Q: What does r²SCAN+rVV10 give for orthorhombic Hf2ZrTi3Nb3Pd3 (space group Cmm2)?
A: The density of states within about 0.4 eV of the Fermi level is 0.909 states/eV per atom and the energy of mixing from HfTiNbPd and ZrTiNbPd in the P4mm structure is 0.440 meV/atom.